compound, functional, remark, segregation energy from the same defect in bulk WSi2 (negative if bound) [eV]
diffusion of the interstitial B along the (103)[010] symmetric tilt grain boundary in C11b WSi2, r²SCAN, not checked against measurements, -1.43